First-principles data

- LiBaAuSe2 (space group Cmme): r2SCAN+rVV10 electron effective mass along a 0.22 m_e, c-axis electron effective mass 0.29 m_e, me* along b 0.85 m_e
- cesium thallium indium fluoride (CsTl₂InF₆) (space group R3̄m): r2SCAN meta-GGA electron mass m* in the basal (ab) plane 0.69 m_e, c-axis electron effective mass 0.83 m_e
- copper germanate (CuGeO₃) (space group P2₁/c): r2SCAN meta-GGA me* at 5° from c 7.1 m_e, me* along b 7.7 m_e, effective electron mass at 5° to the a* axis 20 m_e
- potassium yttrium bismuth selenide (K₃YBi₂Se₆) (space group C2/m): r2SCAN+rVV10 electron effective mass along a 0.34 m_e, me* along b 0.35 m_e, electron effective mass perpendicular to the ab plane 8.1 m_e
- manganese scandium indium fluoride (MnScInF₆) (space group P312): r2SCAN+U electron mass m* in the basal (ab) plane 0.75 m_e, c-axis electron effective mass 0.59 m_e
- sodium thallium silver bromide (Na₂TlAgBr₆) (space group R3): r2SCAN+rVV10 electron mass m* in the basal (ab) plane 0.56 m_e, c-axis electron effective mass 0.42 m_e
- barium lanthanum tantalum oxide (Ba₂LaTaO₆) (space group P2₁/c): r2SCAN meta-GGA me* along b 0.53 m_e, electron effective mass along a direction 3° from [100] 0.61 m_e, me* (3° from c*) 10 m_e
- LiP4N7 (space group C2/c): r2SCAN meta-GGA effective electron mass at 5° to the a* axis 0.51 m_e, me* along b 0.77 m_e, me* at 5° from c 1.4 m_e
- BaBrCl₂In (space group P2₁/m): r2SCAN+rVV10 effective electron mass along a* 0.55 m_e, me* along b 1.2 m_e, c-axis electron effective mass 7.4 m_e
- potassium plutonium tin bromide (K₂PuSnBr₈) (space group P2/m): r2SCAN+rVV10 me* along b 1.4 m_e, electron effective mass along a direction 4° from [101] 11 m_e, electron effective mass along a direction 9° from [101̄] 20 m_e
- C24H31BN9Tl (space group R3m): r2SCAN+rVV10 electron mass m* in the basal (ab) plane 5.9 m_e, c-axis electron effective mass 32 m_e
- barium indium telluride (BaIn₂Te₄) (space group P4/nbm): r2SCAN+rVV10 electron mass m* in the basal (ab) plane 0.35 m_e, c-axis electron effective mass 0.18 m_e